Cl3 Tl1 (I4/mmm) by r2SCAN+rVV10 → formation enthalpy -0.84 eV atom⁻¹ [experiment: Cl3 Tl1 (monoclinic, C2/m): formation enthalpy -315.1 kJ/mol (298 K)]
Ge4As2Te7 (R-3m) by r2SCAN+rVV10 → formation enthalpy -0.01 eV atom⁻¹
Li1 O4 Re1 (F-43m) by r2SCAN meta-GGA → formation enthalpy -1.98 eV atom⁻¹ [experiment: Li1 O4 Re1 (phase not stated): formation enthalpy -253.4 kcal/mol (298 K)]
Al1 B1 Sc3 (Pm-3m) by HSE06 hybrid DFT → formation enthalpy -0.35 eV atom⁻¹